DFT results

r2SCAN with semicore states gives an O atom (bonded to 2 In and 1 Ga at 1.84 to 2.20 Å) in amorphous InGaZnO4 generated with a cooling rate of 270 K/ps (defect-free, quenched sample 1) (remark: such values missed their lab check; a learned potential made the glass; the sign means little, as η is near 1) a ¹⁷O QCC (C_Q) of 5.86 MHz.